rev-vdW-DF2 gives the reaction Ti(N(CH3)2)2Cl* → Ti(N(CH3)2)Cl* + N(CH3)2* on Si/Ti-terminated C54-TiSi2(131) (axes a < b < c) a stretched Ti-N bond length in the TS geometry (bond breaking) of 4.06 Å, a magnitude of the TS imaginary frequency with the slab atoms held fixed of 35 cm^-1, a net Bader charge on the adsorbate in the activated complex of -0.33 e and a change in forward activation energy on including zero-point energy of -0.05 eV.